Compound & Symmetry & Case & Method & Result \\
\hline
RuPt4 & I4/m & - & r2SCAN & electric field gradient V$_{zz}$ at Pt -3.91 ×10²¹ V/m²; asymmetry parameter η of the Pt EFG tensor 0.99 \\
La$_8$IrGa$_3$ & #186 & 193Ir Mössbauer spectrum & r2SCAN & iridium quadrupole splitting Δ 3.67 mm/s; electric field gradient V$_{zz}$ at Ir 23.8 ×10²¹ V/m²; asymmetry parameter η of the Ir EFG tensor 0.00 \\